{"compound": "gas-phase protolysis Ni(CH2CHCH2)Cp + PH3 → Ni(CH2CHCH2)(PH2) + CpH", "method": "ωB97M-V//ωB97X-D3(BJ)", "remark": "this method missed its lab check on transition metals' reaction enthalpies", "H(products) − H(reactants) at 298 K [kJ/mol]": 137.3, "ΔrG(100 °C, 1 bar) [kJ/mol]": 122.0, "ΔrG(200 °C, 1 bar) [kJ/mol]": 117.7, "ΔrG(300 °C, 1 bar) [kJ/mol]": 113.4, "ΔrG(400 °C, 1 bar) [kJ/mol]": 109.0}